Simulation summary

Sc₂TeSe in P6̄m2, (112̄0) slab, thickness t = 3.9 Å; WC; electron work function: 3.54 eV
orthorhombic perovskite NbSrO₃, (100) slab, thickness t = 11.3 Å; HISS; electron work function: 2.71 eV